Computed values

## silicon dangling bond with two Si neighbors and one O neighbor, near the interface between Si(001) and Al2O3, 0.6 Å into the Si from interface 2, the lower (001) face of Si against Al2O3, total charge 0, reaction: Si• + HF → Si-F + H
r²SCAN+rVV10 results
remark: one path at one site in one model; an end point may not be fully relaxed; not checked against measurements
reaction energy from separated reactants to separated products: -0.28 eV

## Ga DB backed by three As atoms near the GaAs(110)/HfO2 interface, 1.0 Å into the GaAs from interface 2, the lower (110) face of GaAs against HfO2, total charge 0, reaction: Ga• + HF → Ga-F + H
RPBE results
remark: one path at one site in one model; not checked against measurements
reaction energy from separated reactants to separated products: 1.02 eV

## Si dangling bond back-bonded to two C and one O near the SiO2/3C-SiC(001) interface, 0.8 Å into the 3C-SiC from interface 1, total charge 0, reaction: Si• + HF → Si-F + H
r2SCAN results
remark: one path at one site in one model; not checked against measurements
reaction energy from separated reactants to separated products: 0.38 eV

## interfacial Ge dangling bond (Si₂Ge back-bonds) at SiO2 on unstrained Si0.75Ge0.25(001), 1.4 Å into the Si0.75Ge0.25 from interface 1, total charge 0, reaction: Ge• + H2 → Ge-H + H
HSE06 results
remark: one path at one site in one model; an end point may not be fully relaxed; this method missed its lab check
reaction energy from separated reactants to separated products: 1.50 eV